DFT results

LAK on r²SCAN geometries predicts that an O atom (of a hydroxyl; neighbours Ga at 1.81 Å (which has 4 O), Zn at 1.98 Å (4 O); H at 0.966 Å; 0.97 Å from the defect) at interstitial H (charge +1; as a hydroxyl; nearest metals Ga at 2.4 Å, Zn at 2.6 Å, Ga at 3.2 Å, In at 3.2 Å and Ga at 3.4 Å) in low-density amorphous InGaZnO₄ (4.75 g/cm³) (remark: such values missed their lab check; a learned potential made the glass; includes a lasting rearrangement of the glass; the sign means little, as η is near 1) has an oxygen-17 quadrupolar coupling C_Q of -7.35 MHz and an EFG tensor asymmetry of 0.95.